DFT results

Q: What does HSE06 (relaxed in HSE06) + transition-state theory with r²SCAN prefactors give for interstitial H in amorphous InGaZnO4 of low density (4.75 g/cm³) (168-atom sample no. 3) (remark: a learned potential made the glass; the activation energy is too high, to judge by measurements)?
A: The log₁₀ D_q (cm² s⁻¹), q = +1, at 100 °C is -23.4, the log₁₀ D_q (cm² s⁻¹), q = +1, at 200 °C is -18.8, the log₁₀ D_q (cm² s⁻¹), q = +1, at 300 °C is -15.7 and the log₁₀ D_q (cm² s⁻¹), q = +1, at 400 °C is -13.6.